formula & case & theory & remark & result \\
\hline
hydroxylated monoclinic HfO2(-111), with 2.3 terminal OH and 2.3 bridging OH per nm² & band of the Hf-O stretch of OH bonded to Hf (one mode per cell) at the reacting site before the step O-H* + SiH3(NSi2H6) → O-SiH3* + disilazane, 1.3 nm² cell & rev-vdW-DF2 & such values missed their lab check in r2SCAN+rVV10; less sure, as it couples to atoms that were held & ω_harm 517 1/cm \\
bare Ru(0001) surface & band of the Mo-O stretch of O bonded to Mo and Ru (one mode per cell) at the reacting site after the step MoO2Cl* → MoO2* + Cl* (earlier: MoO2Cl2 dissociates at its bond to Cl), 1.0 nm² per periodic cell & DFT-PBEsol & such values missed their lab check in r2SCAN+rVV10; the product may have lower forms & ω_harm 742 1/cm \\
SiO2(101) (α-cristobalite, 4.9 single silanols/nm²) & gain peak (mostly the scissor of CH2 bonded to two C; the lower in wavenumber of 2 such) in the infrared difference spectrum (after less before, reacting groups only, field normal to the surface, 20 cm-1 line width) of the step O-H* + Ir(EtCp)(cod) → O-Ir(cod)* + EtCpH (cod = 1,5-cyclooctadiene), 1.6 nm² per periodic cell & r2SCAN+rVV10 & such values missed their lab check in r2SCAN+rVV10; the product may have lower forms & ω_harm 1452 1/cm \\
hydroxylated (0001) surface of α-Al2O3 at a bridging OH coverage of 15.3 nm⁻² & band of the O-H stretch of OH bonded to two Al (one mode per cell) at the reacting site after the step O-SiMe3* + TiCl4 → O-TiCl3* + SiMe3Cl (earlier: SiMe3(NMe2) binds at O-H and loses NMe2 as HNMe2), 1.4 nm² per periodic cell & r2SCAN+rVV10 & such values missed their lab check in r2SCAN+rVV10; the product may have lower forms & ω_harm 3837 1/cm; Morse-corrected vibrational frequency 3650 1/cm; ν̃_harm with H replaced by ²H 2794 1/cm \\